Computed values

| Formula | Space group | Functional | ΔE to next VB (same spin) [eV] |
|---|---|---|---|
| monoclinic LiLa₂NpS₆ | P2₁/c | r²SCAN | 0.00 |
| monoclinic NiFe₂Cl₈ | C2/m | r²SCAN+U+rVV10 | 0.00 |
| triclinic AgTcH₂Cl₈ | P1̄ | r²SCAN+rVV10 | 0.02 |
| α-NaCoPO₄ | - | r²SCAN+U | 0.00 |